Simulation summary

1. solid Sm(hfac)3(C3H4N2)2 (C3H4N2 has SMILES c1cn[nH]c1), 4 formula units per primitive cell of the P21/c molecular crystal: r2SCAN+rVV10//rev-vdW-DF2 (remark: the same calculation in rev-vdW-DF2 missed its lab check on differences between like compounds) static sublimation energy (no vibrations) 180.3 kJ/mol, sublimation enthalpy at 298 K (estimated as the static energy minus 2RT) 175.4 kJ/mol
2. HfO₂(001) (monoclinic, clean surface), surface Hf atom (bonded to 5 O, and to O of the adsorbate; 0.8 Å below the adsorbate-free surface's top heavy atom) beside intact adsorbed CO2, areal coverage of 0.95 per square nanometer: r2SCAN ΔSCF on r2SCAN+rVV10 geometries (remark: its lab check passed, but had no case like this; the surface is metastable, as it has a lower form; its calibration, in a metal, may not carry over; less sure for a transition metal in a compound) core-level Hf 4f7/2 binding energy (from the vacuum level of the adsorbate-free surface, calibrated to one measured line) 22.25 eV
3. monoclinic zirconium dioxide, Ir replacing Zr, charge +2, spin 3/2, about C1 symmetry, nucleus: Zr with 7 O at 2.04 to 2.25 Å, 3.23 Å from the atom with the most spin: r2SCAN on HSE06 geometries (remark: hardly checked against measurements for such a metal; the isotropic part lacks core polarization; in a test radical the isotropic part was over 25% off the all-electron value) axial ⁹¹Zr hyperfine coupling b (A∥ = a + 2b) -1.07 MHz
4. a-Si₂N₂O (1.7 NH₂ nm⁻², 3.4 OH nm⁻², 3.4 NH nm⁻²), etch step (*NH)2(*O)Si(OH) + HF(g) + HF(g) → (*NH)2SiF(OH) + *OH + HF(g) (HF breaking the Si-O back bond, with a second HF as the proton's relay), Si site with initial bond lengths Si-O 1.62, 1.66 Å and Si-N 1.70, 1.73 Å, breaking the 1.66 Å bond, 1.18 nm² cell: r2SCAN+rVV10 (remark: one patch of a glass that a learned potential made; one site of one small amorphous model; the surface is metastable, as it has a lower form) lower bound on the transition state's imaginary frequency 210 cm-1